DFT results

compound; case; functional; remark; quadrupole coupling C_Q of ¹⁷O [MHz]
amorphous InGaZnO4 of low density (5.53 g/cm³); "O atom (bonded to 2 Ga and 1 Zn; 3.15 Å from the defect) at an O vacancy holding one H (charge +1; as H on metal; the missing O was bonded to 1 In, 2 Ga and 1 Zn; nearest metals Ga at 1.7 Å, In at 2.5 Å, Ga at 2.6 Å, Zn at 2.7 Å and Ga at 3.4 Å)"; HSE06 on r²SCAN geometries; "such values missed their lab check; a learned potential made the glass"; 5.36